Crystal & Space group & Case & Functional & Ionization energy [eV] \\
\hline
BaPdO$_3$ (10-10) & P6$_3$mc, No. 186 & film 9.8 angstroms in thickness & DFT-PBEsol & 3.84 \\
Y$_2$Ti$_2$O$_5$S$_2$ (101) & I4/mmm, No. 139 & film 11.1 angstroms in thickness & DFT-HSE06 & 5.36 \\